## In2Tl3I5 (C2/m)
r²SCAN+SOC results
remark: doubtful: it includes the strain energy of another functional's geometry
ΔE_f: -0.72 eV atom⁻¹

## H4CrO2Br2 (C2/m)
HLE16 results
net magnetic moment μ: 0.44 Bohr magnetons per atom

## VCo (P21/m)
CHGNet 0.3.0 (machine-learned potential) results
volume: 11.9 Å3/atom

## MgCd2SeTe2 (Imm2)
PET-OMAD-S (machine-learned potential) results
bulk modulus K: 42 GPa

## NbBiO4 (Pbcn)
r2SCAN results
calculated band gap: 2.86 eV
observed: NbBiO4 (phase not stated): band gap 2.6 eV

## Sc8Zr2ZnHg (I4/mmm)
BEEF-vdW results
density of states within about 0.4 eV of the Fermi energy: 1.435 states/eV per atom

## SnCuPdAg (I-4m2)
rev-vdW-DF2 results
volume: 16.9 Å3/atom

## Hf2N (P-3m1)
HSE06 results
minimum optical phonon frequency ω_min at the Γ point (imaginary modes negative): 117.4 1/cm